Simulation summary

Formula	Space group	Functional	Remark	Energy of formation [eV per atom]	expt.
TiWIn₆	C2/m	PET-OMat-S (machine-learned potential)	-	0.3	-
Pb₄C₃Ge	P4̄3m	LDA	-	1.3	-
Sc₆AlN₇	R3̄m	r²SCAN	doubtful: it includes the strain energy of another functional's geometry	-2.1	-
2H-tungsten diselenide	-	r²SCAN	doubtful: it includes the strain energy of another functional's geometry	-0.6	formation enthalpy = -190.2 kJ/mol (298.15 K, third-law evaluation of vapour pressures at 1173-1423 K, uncertainty 10 kJ/mol, Knudsen effusion)
GaVCGe	P3m1	GGA-PBE	doubtful: it includes the strain energy of another functional's geometry	0.6	-
AlBNAs	P3m1	rev-vdW-DF2	-	0.0	-
YSc₂N₃	P3̄m1	GGA-PBEsol	-	-1.9	-
Pt₃Hg₃Mg₂	Pm	GGA-PBE	-	-0.3	-
BaZrPb2S7	Imma	GGA-PBE	doubtful: it includes the strain energy of another functional's geometry	-0.7	-
Hf2Sn2PI	P4mm	GGA-PBEsol	-	-0.4	-
TiVS₂Se₂	P3m1	PBE+D3(BJ)	-	-1.0	-
MoPtSeTe3	P3m1	rev-vdW-DF2	-	-0.1	-